DFT results

Task: estimate the DFT (PBE) result for NiNaKF4 (Fmm2, #42) (-0.5% (001) biaxial strain).
Answer: effective mass of electrons 8.87 m_e

Task: estimate the DFT (PBEsol) result for TaZnSbO6 (F-43m, #216).
Answer: mean atomic volume 13.1 A^3/atom

Task: estimate the r2SCAN meta-GGA result for Ti3FeBi5O15 (Cm, #8).
Answer: largest local spin magnetic moment μ_spin 4.160 μB

Task: estimate the DFT (PBE) result for Co6WAl (P4/mmm, #123).
Answer: magnetic moment per atom 0.14 μ_B/atom